Simulation summary

formula	case	theory	remark	defect-induced shift of the same atom's O K-edge onset [eV]	O K-edge absorption centroid shift relative to the same atom without the defect [eV]
amorphous InGaZnO4 of low density (5.24 g/cm³)	O atom (neighbours Ga at 1.83 Å (which has 4 O), In at 1.99 Å (4 O), Zn at 2.04 Å (4 O); 2.85 Å from the defect) at an O vacancy (charge 0; the missing O was bonded to 2 In and 1 Zn; nearest metals In at 1.8 Å, Zn at 2.1 Å, In at 2.5 Å, Ga at 3.1 Å and Ga at 3.6 Å)	r²SCAN with a full core hole	such values missed their lab check; a learned potential made the glass	-0.70	-0.02